First-principles data

Crystal  Symmetry  Method  Result
Ag₃IrSc₄  P4/mmm, no. 123  DFT-r2SCAN  computed band-gap energy 0.00 eV
Pb2(CO3)Cl2  P4/mbm  r2SCAN + spin-orbit coupling  SOC-induced valence-band spin splitting 0.00 meV; k-linear spin-splitting coefficient of the valence band 0.00 eV Å; energy separation of the spin-split conduction bands 0.00 meV; k-linear conduction-band spin-splitting coefficient 0.00 eV Å
EuMn2As2  P-3m1  DFT-r2SCAN  mean net atomic charge of Eu from Bader analysis 1.39 e; mean net atomic charge of Mn from Bader analysis 0.83 e; mean net atomic charge of As from Bader analysis -1.52 e
Ba₂TeSe₅  Cm, no. 8  r2SCAN+rVV10  elastic stiffness constant C11 51.6 GPa; elastic stiffness constant C12 22.8 GPa; elastic stiffness constant C13 22.5 GPa; elastic stiffness constant C22 74.7 GPa; elastic stiffness constant C23 21.4 GPa; elastic stiffness constant C33 48.4 GPa